Calculated properties

Within r²SCAN, Mn segregated at the Σ7 (321)[-111] symmetric tilt grain boundary in fcc Cu (substituting on the most open Cu site, one solute atom per 0.96 nm²) (remark: this method missed its lab check) is found to have an E_seg vs. substitutional solute in bulk Cu (E_seg < 0: segregation favored) of -0.36 eV.